Calculated properties

Task: estimate the PBEsol result for randomly placed Mo atoms on Cu sites in Cu (space group Fm-3m) (12.0 per 100 lattice sites, begun with parallel moments) (remark: relaxed without spin).
Answer: density of states at the Fermi level 0.50 states/(eV atom)